{"formula": "beta-gallium(III) oxide", "sg": "C2/m", "case": "Mg(Ga)–Fe(Ga) complex, -1 charge state, spin-5/2, at Ga sites with 6 and 6 O neighbors at average distances of 2.00 and 2.00 Å respectively, near-C1 symmetry", "xc": "DD-PBE0 on HSE06 geometries", "total spin-up minus spin-down population of the Fe atoms [electrons]": 4.31, "total spin-up minus spin-down population of the Ga atoms [electrons]": 0.04, "total spin-up minus spin-down population of the Mg atoms [electrons]": 0.00, "total spin-up minus spin-down population of the O atoms [electrons]": 0.65}
{"formula": "zinc-blende SiGe", "sg": "F-43m", "case": "Fe on Si's site, an ordered alloy, charge -2, spin 2, about Td symmetry", "xc": "HSE06", "total spin-up minus spin-down population of the Fe atoms [electrons]": 3.89, "total spin-up minus spin-down population of the Ge atoms [electrons]": 0.38, "total spin-up minus spin-down population of the Si atoms [electrons]": -0.27}